Calculated properties

Task: estimate the rev-vdW-DF2 result for the band of the O-H stretch of hydrogen-bonded OH bonded to Ge (mixed with the O-H stretch of hydrogen-bonded OH bonded to Si; the lower in wavenumber of 2 such; one mode per cell) at the reacting site before the step Ge-O-H* + Hf(NMe2)4 → Ge-O-Hf(NMe2)3* + HNMe2 (earlier: GeCl4 binds at O-H and loses Cl as HCl, then H2O replaces the grafted group's Cl with OH, releasing HCl (three times)) on α-cristobalite SiO₂(101) with a single-silanol density of 4.9 nm⁻² (1.6 nm² surface cell) (remark: not checked against measurements).
Answer: infrared intensity (per cell, field normal to the surface) 15 km/mol